Calculations on Li on Ga's site next to a vacancy of O in β-Ga2O3 [C2/m] (charge -1, spin 1/2, on the O site with 3 Ga at a mean 1.91 Å and the Ga site with 6 O at a mean 2.00 Å, about C1 symmetry) with r2SCAN on HSE06 geometries (remark: this charge is never the stable one) yield a total spin-up minus spin-down population of the Ga atoms of 0.60 electrons, a total spin-up minus spin-down population of the Li atoms of 0.03 electrons and a total spin-up minus spin-down population of the O atoms of 0.36 electrons.
Calculations on a Rh atom occupying a Ga lattice site in wurtzite GaN [P6_3mc] (q = -1, S = 3/2, approximately C_3v symmetry) with HSE06 yield a total spin-up minus spin-down population of the Ga atoms of 0.12 electrons, a total spin-up minus spin-down population of the N atoms of 0.76 electrons and a total spin-up minus spin-down population of the Rh atoms of 2.12 electrons.